Computed values

Within r2SCAN+rVV10, PH₃ adsorbate on Si(110) with a complete Si–H termination layer (coverage 0.80 per nm², intact) is found to have a minimum nonbonded P(ads)···H(surf) distance of 2.98 Å and a largest Δd(P-H) on adsorption of 0.001 Å.